Crystal; Symmetry; Functional; Result
K3NaU2S6; C2/m; r2SCAN+rVV10; mean energy of the filled sulfur 3p states measured from the Fermi level -3.07 eV
In2Bi; P6_3/mmc; r2SCAN+rVV10; mean energy of the filled bismuth 6p states measured from the Fermi level -2.77 eV
SnAs2; Pa-3; r2SCAN+rVV10; mean energy of the filled arsenic 4p states measured from the Fermi level -3.39 eV
EuAgSb; P6_3/mmc; r2SCAN+rVV10; "mean energy of the filled antimony 5s states measured from the Fermi level -9.98 eV; 5p orbital population per Sb atom (occupied states) 3.9; mean energy of the filled antimony 5p states measured from the Fermi level -2.83 eV"
RbLuCuS3; Cmcm; r²SCAN; "mean energy of the filled copper 3d states measured from the Fermi level -2.49 eV; 3p orbital population per S atom (occupied states) 4.8; mean energy of the filled sulfur 3p states measured from the Fermi level -2.32 eV"
UNiAs2; P4/nmm; r²SCAN; "mean energy of the filled arsenic 4s states measured from the Fermi level -11.22 eV; 4p orbital population per As atom (occupied states) 3.4; mean energy of the filled arsenic 4p states measured from the Fermi level -3.56 eV"
Y6SbP2Se3; C2/m; r²SCAN; "mean energy of the filled phosphorus 3p states measured from the Fermi level -3.44 eV; 4p orbital population per Se atom (occupied states) 4.7; mean energy of the filled selenium 4p states measured from the Fermi level -4.71 eV"
CuSb2S4; Fd-3m; r²SCAN; mean energy of the filled sulfur 3p states measured from the Fermi level -3.37 eV
AgSn3Te4; I4/mmm; r2SCAN+rVV10; "mean energy of the filled tellurium 5s states measured from the Fermi level -11.35 eV; 5p orbital population per Te atom (occupied states) 4.4; mean energy of the filled tellurium 5p states measured from the Fermi level -2.87 eV"
Sc4CuAuC2; P-6m2; r²SCAN; mean energy of the filled carbon 2p states measured from the Fermi level -2.29 eV
Ni2SnSe3; R-3m; r2SCAN+rVV10; mean energy of the filled selenium 4p states measured from the Fermi level -4.00 eV
Mn3InSb5; P6/mmm; r²SCAN; "mean energy of the filled antimony 5s states measured from the Fermi level -9.34 eV; 5p orbital population per Sb atom (occupied states) 3.4; mean energy of the filled antimony 5p states measured from the Fermi level -3.19 eV"
LaB2C2; P4/mbm; r²SCAN; mean energy of the filled carbon 2p states measured from the Fermi level -4.98 eV
KGaGeTe3; Cmcm; r2SCAN+rVV10; "mean energy of the filled germanium 4s states measured from the Fermi level -6.97 eV; 4p orbital population per Ge atom (occupied states) 2.0; 5s orbital population per Te atom (occupied states) 1.7; mean energy of the filled tellurium 5s states measured from the Fermi level -11.09 eV; 5p orbital population per Te atom (occupied states) 4.4; mean energy of the filled tellurium 5p states measured from the Fermi level -2.58 eV"
ThCo2GeC; Cmcm; r²SCAN; "mean energy of the filled germanium 4s states measured from the Fermi level -9.50 eV; 4p orbital population per Ge atom (occupied states) 3.0; mean energy of the filled germanium 4p states measured from the Fermi level -3.65 eV; 2p orbital population per C atom (occupied states) 3.1; mean energy of the filled carbon 2p states measured from the Fermi level -4.15 eV"
Y2Mo2Ge2C; C2/m; r²SCAN; "mean energy of the filled germanium 4p states measured from the Fermi level -3.19 eV; 2p orbital population per C atom (occupied states) 3.2; mean energy of the filled carbon 2p states measured from the Fermi level -3.55 eV"